Computed values

compound; space group; case; method; remark; result
monoclinic Cr4OF11; P2; -; r2SCAN+U and HSE06; -; "piezoelectric stress coefficient e33 maximized over crystal orientation 0.08 C/m2; longitudinal d_max 0.5 pC/N; highest shear-mode piezoelectric charge coefficient 1.0 pC/N; hydrostatic piezoelectric strain coefficient (magnitude) 0.6 pC/N; maximum longitudinal g coefficient 10.2 mV m/N; maximum piezoelectric coupling k² for the thickness mode 0.1 %"
trigonal Ti2SnO6; P-31m; n-type conduction; r2SCAN + SOC; -; "(S²σ/τ)_max at T = 300 K 7.7 ×10¹⁰ W/(m K² s); (S²σ/τ)_max at T = 600 K 21 ×10¹⁰ W/(m K² s); (S²σ/τ)_max at T = 900 K 38 ×10¹⁰ W/(m K² s)"
triclinic Gd5Mo2O12; P1; -; r2SCAN+U; without LO-TO splitting; ω_max(Γ) 766 1/cm
rhombohedral SrCaY4S8; R3m; T = 600 K; r2SCAN+rVV10; -; "κ_lat (a axis) 2.0 W/m-K; lattice thermal conductivity κl in the b direction 2.0 W/m-K; LTC along the c-axis 2.1 W/m-K"
KMnO4; Pnma; electrons; r2SCAN + SOC; The electrons are so heavy that they may hop rather than move in bands, which the calculation assumes; "S (600 K, doping 1e+18 cm⁻³) -832 μV/K; S (600 K, doping 1e+19 cm⁻³) -634 μV/K; S (600 K, doping 1e+20 cm⁻³) -435 μV/K; S (600 K, doping 1e+21 cm⁻³) -237 μV/K"
tetragonal NiPd3S4; P42/m; p-type transport; r2SCAN + SOC; The undoped crystal's own electrons and holes change the coefficient by 10 μV/K or more up to 10¹⁸ per cm³ at 300 K, up to 10²⁰ at 600 K and up to 10²¹ at 900 K, and the second set's often at heavier doping and lower temperature too. Those values, of which some even have their sign reversed, hang on the gap, and on giving electrons and holes the same relaxation time. r2SCAN usually makes a gap too narrow. HSE06 gives these bands a gap of 1.06 eV; "S (900 K, doping 1e+18 cm⁻³) -195 μV/K; S (900 K, doping 1e+19 cm⁻³) -192 μV/K; S (900 K, doping 1e+20 cm⁻³) -125 μV/K; S (900 K, doping 1e+21 cm⁻³) 193 μV/K"
tetragonal Al2GeSe; I-42d; n-type conduction; HSE06 + SOC; -; "S (900 K, doping 1e+18 cm⁻³) -610 μV/K; S (900 K, doping 1e+19 cm⁻³) -413 μV/K; S (900 K, doping 1e+20 cm⁻³) -226 μV/K; S (900 K, doping 1e+21 cm⁻³) -93 μV/K"
monoclinic strontium gallate; P21; -; r²SCAN; signs depend on the cell's orientation; "ionic contribution to the electro-optic coefficient r32 -1.02 pm/V; ionic contribution to the electro-optic coefficient r22 -0.99 pm/V; ionic contribution to the electro-optic coefficient r12 -0.76 pm/V; ionic contribution to the electro-optic coefficient r52 0.69 pm/V; ionic contribution to the electro-optic coefficient r43 -0.43 pm/V; ionic contribution to the electro-optic coefficient r61 0.46 pm/V"
CrB-type niobium monoboride; -; -; r²SCAN; -; maximum phonon energy 82 meV
δ-caesium tin iodide; -; -; r2SCAN+rVV10; without LO-TO splitting; ω_max(Γ) 141 1/cm
CrB-type YCo; -; Co 2p core-level photoemission, reference: CoTe2, in space group 164; r²SCAN; -; "binding energy relative to the Fermi level 778.20 eV; core-level ΔEb 0.14 eV; initial-state component of the XPS chemical shift 0.43 eV; screening contribution to the core-level shift -0.29 eV"
cubic Ba2OsH6; Fm-3m; n-type conduction; r2SCAN + SOC; -; "S (900 K, doping 1e+18 cm⁻³) -785 μV/K; S (900 K, doping 1e+19 cm⁻³) -586 μV/K; S (900 K, doping 1e+20 cm⁻³) -388 μV/K; S (900 K, doping 1e+21 cm⁻³) -186 μV/K"
Al2GeO4; Ama2; holes; r2SCAN + SOC; -; "S (300 K, doping 1e+18 cm⁻³) 696 μV/K; S (300 K, doping 1e+19 cm⁻³) 498 μV/K; S (300 K, doping 1e+20 cm⁻³) 302 μV/K; S (300 K, doping 1e+21 cm⁻³) 121 μV/K"
CsCl-type TiRu; -; T = 600 K; r²SCAN; -; "heat-carrier mean free path (median) 28 nm; median speed of heat-carrying phonons 2.9 km s⁻¹; median relaxation time τ of the heat carriers 9.4 ps"
D022 niobium trialuminide; -; p-type transport; r2SCAN + SOC; The undoped crystal's own electrons and holes change the coefficient by 10 μV/K or more up to 10²¹ per cm³ at 300 K, up to 10²¹ at 600 K and up to 10²¹ at 900 K, and the second set's often at heavier doping and lower temperature too. Those values hang on the overlap, and on giving electrons and holes the same relaxation time. HSE06 gives these bands no gap; "S (300 K, doping 1e+18 cm⁻³) 1 μV/K; S (300 K, doping 1e+19 cm⁻³) 2 μV/K; S (300 K, doping 1e+20 cm⁻³) 5 μV/K; S (300 K, doping 1e+21 cm⁻³) 36 μV/K"
W2SeS3; P-6m2; -; r²SCAN; -; "refractive index for light polarized perpendicular to the c axis 3.697; refractive index for light polarized along the c axis 2.383"